{"compound": "BeZn3O4", "space_group": "I-42m, no. 121", "system": "at 5 GPa", "method": "SevenNet-0 (machine-learned potential)", "lowest ω_opt(Γ) (< 0 if imaginary) [cm⁻¹]": 137.6}
{"compound": "Ni2Si3", "space_group": "P6_3/mmc, no. 194", "system": "on the lattice of Pt2Si3", "method": "PBEsol", "computed bandgap [eV]": 0.0}
{"compound": "HfMo2O8 (hafnium molybdate)", "space_group": "P-3m1, no. 164", "system": "-1.2% biaxial strain in the (0001) plane", "method": "vdW-DF2", "E_strained − E_unstrained [meV per atom]": 1.861, "half-trace of the in-plane stress tensor (compression negative) [GPa]": -1.448}
{"compound": "CaPbHf2O6", "space_group": "Imm2", "system": "+2% biaxial strain in the (100) plane", "method": "r2SCAN", "mean atomic volume [Å³ per atom]": 14}
{"compound": "Ge3Sn2S5Se5", "space_group": "P3m1, no. 156", "method": "r²SCAN+D3(BJ)", "mean atomic volume [Å³ per atom]": 23}
{"compound": "LuNbO4", "space_group": "C2/m", "method": "HSE06", "computed bandgap [eV]": 4.9}
{"compound": "ordered W0.75Mo0.25Se2", "space_group": "P-6m2, no. 187", "system": "-2.4% biaxial strain in the (0001) plane", "method": "GFN1-xTB (tight binding)", "remark": "doubtful: it relaxed to a cell whose proportions differ from the given one's by over 8%", "lowest ω_opt(Γ) (< 0 if imaginary) [cm⁻¹]": 16.68}
{"compound": "Li2LaBiTe4", "space_group": "P2/m, no. 10", "method": "PET-OMAD-S (machine-learned potential)", "lowest ω_opt(Γ) (< 0 if imaginary) [cm⁻¹]": 15.53}
{"compound": "Ba2GaTaO6", "space_group": "Fm-3m", "method": "r²SCAN+D3(BJ)-ATM", "remark": "without LO-TO splitting", "top zone-centre optical mode [cm⁻¹]": 795}
{"compound": "Ba2AuIn3", "space_group": "Cm, no. 8", "system": "-3% biaxial strain in the (001) plane", "method": "PBEsol", "lowest ω_opt(Γ) (< 0 if imaginary) [cm⁻¹]": 44.26}
{"compound": "Hf2SnN", "space_group": "R-3m", "system": "on the lattice of Ti2SnN", "method": "r2SCAN", "density of states within about 0.2 eV of the Fermi energy [states/eV per atom]": 0.393, "mean Fermi speed [10⁵ m/s]": 6.866}
{"compound": "MoSi5C6", "space_group": "P3m1, no. 156", "method": "LDA", "mean atomic volume [Å³ per atom]": 11}
{"compound": "Li2AgAsS4", "space_group": "I-42m", "method": "HSE06", "computed bandgap [eV]": 2.6}
{"compound": "Cs3FBr2", "space_group": "P-3m1", "method": "PBEsol", "E_f [eV per atom]": -2.1}
{"compound": "Cd2ZnO3", "space_group": "Cc, no. 9", "method": "BEEF-vdW", "mean atomic volume [Å³ per atom]": 16}
{"compound": "ZrNbV4", "space_group": "F-43m, no. 216", "system": "-0.5% uniaxial strain along [111]", "method": "PET-OMAD-S (machine-learned potential)", "remark": "without LO-TO splitting", "top zone-centre optical mode [cm⁻¹]": 319}
{"compound": "Ni6Ga4AlIn", "space_group": "I4/mmm", "method": "r2SCAN", "unit-cell edge length a [Å]": 4.126, "lattice parameter c [Å]": 17.55, "ρ [g/cm³]": 8.587, "mean distance to the closest neighbouring atom [Å]": 2.491}
{"compound": "ReTe2", "space_group": "P63/mmc", "method": "HSE03", "computed bandgap [eV]": 0.0}
{"compound": "LiCuGa2Se4", "space_group": "I-42m, no. 121", "method": "r2SCAN", "lowest ω_opt(Γ) (< 0 if imaginary) [cm⁻¹]": 71.08}
{"compound": "V2W", "space_group": "P-3m1, no. 164", "method": "HISS+SOC", "computed bandgap [eV]": 0.0}
{"compound": "Al3InS6", "space_group": "Cm", "system": "+3% biaxial strain in the (001) plane, other dimensions held", "method": "r2SCAN", "remark": "without LO-TO splitting", "top zone-centre optical mode [cm⁻¹]": 501}
{"compound": "CsCaP", "space_group": "P4/nmm, no. 129", "system": "+0.5% biaxial strain in the (001) plane", "method": "PBEsol", "mean atomic volume [Å³ per atom]": 34}
{"compound": "InAlPAs", "space_group": "P3m1", "system": "at 1 GPa", "method": "r2SCAN", "remark": "without LO-TO splitting", "top zone-centre optical mode [cm⁻¹]": 420}
{"compound": "In2NAs", "space_group": "P3m1, no. 156", "system": "+1.5% biaxial strain in the (10-10) plane", "method": "r2SCAN", "density of states within about 0.2 eV of the Fermi energy [states/eV per atom]": 0.170, "mean Fermi speed [10⁵ m/s]": 3.848, "unscreened plasma energy averaged over polarisation directions [eV]": 2.132, "orientationally averaged ρλ figure of merit [10⁻¹⁶ Ω m²]": 52.00, "E_strained − E_unstrained [meV per atom]": 4.063, "half-trace of the in-plane stress tensor (compression negative) [GPa]": 2.006}
{"compound": "Rb2MnCl5Br", "space_group": "I4mm, no. 107", "method": "r²SCAN+rVV10", "E_f [eV per atom]": -1.8}
{"compound": "Ag3ZrF7", "space_group": "Cm, no. 8", "system": "on the lattice of Ag3TiF7", "method": "PBE0", "computed bandgap [eV]": 4.0}
{"compound": "NaH2I", "space_group": "Pmmn, no. 59", "method": "r2SCAN", "E_f [eV per atom]": -0.8}
{"compound": "Na2MgZrSe4", "space_group": "P2/m, no. 10", "system": "+1% biaxial strain in the (010) plane", "method": "r2SCAN", "remark": "doubtful", "ε(0)": 29}
{"compound": "Pb4SiGe3", "space_group": "P3m1", "system": "-0.75% biaxial strain in the (10-10) plane", "method": "PBEsol", "lowest ω_opt(Γ) (< 0 if imaginary) [cm⁻¹]": 20.99}
{"compound": "Mg2TeO5", "space_group": "Cmcm, no. 63", "method": "SevenNet-0 (machine-learned potential)", "lowest ω_opt(Γ) (< 0 if imaginary) [cm⁻¹]": 90.24}
{"compound": "Ti4Al3Ag", "space_group": "I4/mmm, no. 139", "method": "EAM (force field)", "bulk elastic modulus [GPa]": 66}
{"compound": "Ti2V3CN4", "space_group": "P-6m2, no. 187", "method": "PBEsol", "speed of sound (shear waves, polycrystal) [km/s]": 5.302, "elastic-constant Debye temperature TD [K]": 845.7}